Computed values

| Crystal | Space group | System | Theory | Remark | Result |
|---|---|---|---|---|---|
| Ge(100)-p(2×2) + 18.8 O/nm², adsorbed on the bare buckled-dimer surface | - | reaction O(g) → O(surface), cell area 1.28 nm² | rev-vdW-DF2//r2SCAN+rVV10 | r2SCAN+rVV10 missed its lab check on metals; a rebuilt layer, which a real surface needn't reach | ΔEr averaged over coverage from 0 to this value -5.65 eV |
| one N-for-Si substitution 4.1 Å deep in NbSi2(10-12) with Si termination | - | relaxed N position: off-site | RPBE on rescaled rev-vdW-DF2 geometries | the same calculation in rev-vdW-DF2 missed its lab check on pure metals | substitutional impurity formation energy (μ_N set by gaseous NH3 minus 3/2 H2, μ_Si by bulk solid Si) 3.45 eV |
| atomic H adlayer on the Sc/Si-terminated ScSi(010) surface (c < a < b) | - | A = 1.16 nm² | rev-vdW-DF2 | not checked against measurements; the surface itself rearranges; the program warned about an electronic state | average formation energy per adsorbate at a coverage of 23.2 nm⁻², relative to gas-phase H2 0.09 eV |
| clean TiN(100) surface | - | reaction SiMe3(NHSiMe3) → hmds* + H* (by N-H scission, with the H going to the surface's N; SiMe3(NHSiMe3) = hexamethyldisilazane), supercell area of 1.16 nm² | rev-vdW-DF2//r2SCAN+rVV10 | r2SCAN+rVV10 missed its lab check on barriers | Ea from the adsorbed state 0.93 eV; ETS relative to the separated reactants 0.16 eV |
| asymmetric (-2 0 1)/(-9 1 2) grain boundary with 45° misorientation in θ-CuAl2 | - | - | r2SCAN + Landauer transport | this method missed its lab check on pure metals' clean boundaries | resistance-area product 0.927 fΩ m²; mean electron reflectance with the (-2 0 1) grain as the incident side 46.6 %; mean electron reflectance with the (-9 1 2) grain as the incident side 46.1 %; Landauer–Büttiker conductance per unit area 0.5004 ×10¹⁵ S/m² |
| dissociation of gaseous Co(SiH3)(CO)4 into Co(CO)4 and SiH3 | - | - | B2GP-PLYP-D3(BJ)//ωB97X-D3(BJ) | not checked against measurements; the double hybrid and the other functionals disagree; spin-contaminated | BDE at 0 K 4.43 eV |
| cleavage of hydrogen from surface-bound TaHF4, with TaF4 and H both staying adsorbed, on Al3Ta(110) terminated by aluminum | - | - | harmonic transition-state theory on r2SCAN+rVV10//rev-vdW-DF2 | the same calculation in rev-vdW-DF2 missed its lab check on barriers | 200 °C forward rate constant, log10(k/s⁻¹) 10.1; 300 °C forward rate constant, log10(k/s⁻¹) 10.7; 400 °C forward rate constant, log10(k/s⁻¹) 11.1; log10 of the reverse rate coefficient in s⁻¹ per surface site at 300 °C, for unit coverages of the reacting species 12.8 |
| gas-phase dissociative ionization e⁻ + SiCpCl3 → SiCl3⁺ + Cp + 2 e⁻ | - | - | B2GP-PLYP-D3(BJ)//ωB97X-D3(BJ) | not checked against measurements | thermochemical threshold Eth(0 K) 11.07 eV |
| Al(C2H5)3 adsorbed on Al-terminated RuAl(100) precovered with 2.5 acac per nm² | - | 1.61 nm² cell, acac: acetylacetonate | rev-vdW-DF2 | this method missed its lab check on clean surfaces; the clean surface's cell may differ in width | change in adsorption energy relative to the clean surface (positive = weaker binding) 0.52 eV |
| gas-phase dissociative electron attachment e⁻ + NEt3 → CH3CH2N(CH2)CH2CH3⁻ + CH3 | - | parent molecule: triethylamine | PBE0-D3(BJ)//ωB97X-D3(BJ) | not checked against measurements | thermochemical threshold Eth(0 K) 3.58 eV |
| the aqueous cleavage of the Si-Si bond of SiH2(SiH3)-SiH3 (a cluster model of silicon) by H3PO4 | - | 3 further explicit waters, etchant at 1 mol/L, direct path with no adduct | LC-ωPBE-D3(BJ)/SMD//B3LYP-D4 | this method missed its lab check | free energy of activation ΔG_act (25 °C, max. rise from reactants or any prior minimum) 142.8 kJ/mol; lg(k/s⁻¹) per bond from Eyring theory at 25 °C and c(etchant) = 1 mol/L -12.2 |
| cubic HfRh3B | Pm-3m, no. 221 | structure optimized with r2SCAN | HSE06 | its Fermi surface is small, so slight doping could change this greatly; it has a gap, or nearly one, in some functional, so may be no metal | ⟨vF⟩ 4.31 ×10⁵ m/s |
| I-atom loss on electron ionization of gaseous SiHBr2I (products: SiHBr2⁺ + I + 2 e⁻) | - | - | CCSD(T)//ωB97X-D3(BJ) | not checked against measurements | thermochemical threshold Eth(0 K) 10.64 eV |
| the gas-phase reaction MoH2Cp2 + Si(OH)(OSiH3)3 → MoH(OSi(OSiH3)3)Cp2 + H2 | - | second reactant: a molecular model of a lone silanol; surface modeled: silica | PW6B95-D3(BJ)//ωB97X-D3(BJ) | not checked against measurements | ΔrH(298 K) -25.5 kJ/mol |
| α-cristobalite SiO2(101) at a hydroxyl coverage of 4.9 nm⁻² (one OH per silanol Si) | - | reaction O-InMe2* + O → O-InMe(CH2)* + OH (hydrogen abstraction by a radical; following O-H* + InMe3 → O-InMe2* + CH4; the grafted In is bonded to one O and one OH of the surface), simulation cell of area 1.63 nm² | r2SCAN+rVV10 | not checked against measurements | Ea (from the adsorbed state) 0.13 eV; TS energy relative to isolated reactants -0.30 eV; reverse barrier from the adsorbed products 0.20 eV; overall activation energy (maximum energy increase from any state to any later state, including desorption) 0.33 eV |
| amorphous form of InGaZnO4 | - | O atom (of a hydroxyl; neighbours Ga at 1.88 Å (which has 4 O), Zn at 2.10 Å (5 O), Zn at 2.23 Å (5 O); H at 0.973 Å; 0.97 Å from the defect) at interstitial H (charge +1; as a hydroxyl; nearest metals Ga at 2.4 Å, Zn at 2.5 Å, Zn at 2.7 Å, Zn at 2.8 Å and Ga at 2.9 Å) | r2SCAN | such values missed their lab check; a learned potential made the glass; includes a lasting rearrangement of the glass | ¹⁷O quadrupole coupling constant (C_Q) -6.13 MHz; EFG asymmetry parameter η 0.83 |